Calculations on the reaction O-H* + AlMe3 → O-AlMe2* + CH4 (first ligand exchange) on α-quartz SiO2(10-10) with 7.6 vicinal silanols per nm² (1.31 nm² cell) with transition-state theory on RPBE//r2SCAN+rVV10 (remark: r2SCAN+rVV10 missed its lab check on barriers) yield a log₁₀ of the rate of crossing the barrier from the gas, per free site, in s⁻¹, at p = 1 Torr and T = 200 °C of -4.4, a log₁₀ of the rate of crossing the barrier from the gas, per free site, in s⁻¹, at p = 1 Torr and T = 300 °C of -3.8 and a log₁₀ of the rate of crossing the barrier from the gas, per free site, in s⁻¹, at p = 1 Torr and T = 400 °C of -3.3. With transition-state theory on rev-vdW-DF2//r2SCAN+rVV10, we obtain for the etch step (*Ge)GeH2(OH) + HCl(g) → *GeH + GeH2Cl(OH)(g) (HCl breaking the last Ge-Ge back bond) on slab of Ge(111) whose top-layer atoms are each capped with one H (in-plane cell area of 1.25 nm²) (remark: r2SCAN+rVV10 missed its lab check on barriers) a base-10 logarithm of the reaction rate in s⁻¹ per unoccupied site, starting from the gaseous reactant at 1 Torr and 25 °C of -15.4, a base-10 logarithm of the reaction rate in s⁻¹ per unoccupied site, starting from the gaseous reactant at 1 Torr and 250 °C of -7.7, a base-10 logarithm of the reaction rate in s⁻¹ per unoccupied site, starting from the gaseous reactant at 1 Torr and 600 °C of -3.5, a common logarithm of the rate coefficient in s⁻¹ for crossing the barrier from the adsorbed state at 25 °C of -12.1, a common logarithm of the rate coefficient in s⁻¹ for crossing the barrier from the adsorbed state at 250 °C of -1.8 and a common logarithm of the rate coefficient in s⁻¹ for crossing the barrier from the adsorbed state at 600 °C of 3.7.